Simulation summary

With PET-OMAD-S+D3(BJ) (machine-learned potential), we obtain for C₃IN (P2₁/m) (using the C₃BrN cell parameters) a frequency of the lowest Γ-point optical mode (negative values denote imaginary frequencies) of 52.61 cm⁻¹.

Calculations on ordered Mg₀.₄Zn₀.₆O (Cm) (using the Cd₂Zn₃O₅ cell parameters) with evGW@r²SCAN yield a theoretical smallest direct gap of 3.778 eV. Experiment gives Mg0.4Zn0.6O (alloy, wurtzite, P63mc) an optical gap of 4.35 eV (film, 298 K, direct-gap plot, excitonic edge, barrier layer, optical transmittance).

Calculations on Hf₂S₃Se₃V (P3m1) with rVV10 yield a D(E) averaged from about 0.2 eV below to about 0.2 eV above E_F of 0.235 states/eV per atom, a near-E_F spin polarization of 78.92 %, a polycrystalline shear modulus in the Voigt-Reuss-Hill approximation of 23.49 GPa, a polycrystalline Young's modulus (Hill) of 58.65 GPa, an elastic stiffness c11 of 118.2 GPa and an elastic stiffness c12 of 31.99 GPa.

Calculations on Br₄KPdRb (Pmmm) (under an applied pressure of 3 GPa) with PBEsol yield a frequency of the lowest Γ-point optical mode (negative values denote imaginary frequencies) of 72.39 cm⁻¹.

Calculations on AgCdZn (P6̄m2) with HSE06 yield a D(E) averaged from about 0.2 eV below to about 0.2 eV above E_F of 0.220 states/eV per atom, an average electron speed at the Fermi level of 12.01 10⁵ m/s, a polycrystalline shear modulus in the Voigt-Reuss-Hill approximation of 28.24 GPa, a polycrystalline Young's modulus (Hill) of 75.13 GPa, an elastic stiffness c11 of 137.4 GPa and an elastic stiffness c12 of 66.10 GPa.

Calculations on F₆FeSc (R3̄) (using the FeAuF₆ cell parameters) with MACE-MPA-0 (machine-learned potential) yield a frequency of the lowest Γ-point optical mode (negative values denote imaginary frequencies) of 70.52 cm⁻¹.

With HISS, we obtain for CuInTi₂ (P4/mmm) a D(E) averaged from about 0.2 eV below to about 0.2 eV above E_F of 0.412 states/eV per atom and a near-E_F spin polarization of 19.89 %.

Calculations on FrPdSe2 (Cmcm) with HISS yield a D(E) averaged from about 0.2 eV below to about 0.2 eV above E_F of 0.782 states/eV per atom.

Calculations on molybdenum phosphide (MoP) (I4₁md) with r2SCAN yield a mass per unit volume of 7.293 g/cm3, a nearest-neighbor distance averaged over all atoms of 2.450 Å, a cell parameter a of 3.211 Å, a length of lattice vector c of 11.21 Å and a mean bond length between the Mo site and its 6 nearest neighbours of 2.458 Å. When MoP (P-6m2) is measured, the density is 7.34 g/cm³.

With r2SCAN, we obtain for Ba2AgAs (R-3m) (remark: doubtful: two programs disagree under PBEsol) a hole conductivity effective mass (directional harmonic mean) of 1.574 mₑ.

Calculations on Na3Ag2AuC6 (C2/m) with DSH+SOC yield a theoretical E_gap of 2.84 eV.

With PET-OMat-S (machine-learned potential), we obtain for Ni5SiAs (P4/mmm) (+1% uniaxial strain along [001], other dimensions held) (remark: without LO-TO splitting) a highest Γ-point phonon frequency of 309 cm⁻¹.